crystal  case  theory  effective number of nearest neighbors of N  average bond length of N [Å]
layered hexagonal (held flat) AlN with Zn on 8.33% of the cation sites and Zr on 8.33% of the cation sites  clamped to the wurtzite phase's (0001) plane at -1% biaxial strain, one quasi-random Al40Zn4Zr4N48 cell  r2SCAN+rVV10  3.3  1.827
planar-constrained hexagonal h-AlN with 12.5% of the cations replaced by Sr and 12.5% by Si  stress-free, Al36Sr6Si6N48 SQS supercell, one configuration  r2SCAN+rVV10  3.7  1.923
zinc blende GaN co-doped with 16.7% Ca and 16.7% Sn on the cation sites  stress-free, Ga32Ca8Sn8N48 SQS supercell, one configuration  r2SCAN+rVV10  3.6  1.997